Calculated properties

An O atom (bonded to 2 In, 1 Ga and 1 Zn; 2.88 Å from the defect) at interstitial H (charge -1; as H on metal; nearest metals Zn at 1.7 Å, In at 1.8 Å, In at 2.8 Å, Ga at 3.3 Å and Zn at 3.5 Å) in a-InGaZnO4 model prepared by cooling at 3 K/ps was studied in r2SCAN (remark: such values missed their lab check; a learned potential made the glass; usually not the lowest form at this charge; the sign means little, as η is near 1), where its C_Q (e²qQ/h) of ¹⁷O equals -2.54 MHz and its asymmetry η_Q of the quadrupole coupling tensor equals 0.92.